HSE06 gives spinel ZnGa2O4 (Fd-3m, #227) (remark: or more) a minimum vertical separation between the two lowest conduction bands near the CBM (HSE06) of 3 eV.